Computed values

Task: estimate the DFT (r2SCAN) result for Sr4PbO6 (strontium lead oxide) (space group #167).
Answer: K_0 89 GPa

Task: estimate the DFT (r2SCAN) result for TlGaTi4O10 (thallium gallium titanium oxide) (space group #87).
Answer: K_0 137 GPa

Task: estimate the r2SCAN+U result for PdWO4 (space group P-1).
Answer: K_0 108 GPa

Task: estimate the DFT (r2SCAN) result for CuBe7Zn4 intermetallic (space group #160).
Answer: K_0 122 GPa

Q: What does DFT (r2SCAN) give for Mo31Rh5Al4 intermetallic (space group #129)?
A: The K_0 is 257 GPa.

Q: What does DFT (r2SCAN) give for manganese(II) pyroarsenate (space group #15)?
A: The K_0 is 111 GPa.

Task: estimate the DFT (r2SCAN) result for LaV2CP2 (space group #123).
Answer: K_0 151 GPa

Task: estimate the DFT (r2SCAN) result for CoGa2Al intermetallic (space group #65).
Answer: K_0 108 GPa

Q: What does r2SCAN+U give for NaYMgWO6 (space group #4)?
A: The K_0 is 141 GPa.

Q: What does DFT (r2SCAN) give for Sc7Si6S (space group #59)?
A: The K_0 is 107 GPa.

Q: What does DFT (r2SCAN) give for Ti17Ta3PtAu11C16 (space group #164)?
A: The K_0 is 203 GPa.

Task: estimate the r2SCAN+rVV10 result for In2AsO4I (space group #2).
Answer: K_0 33 GPa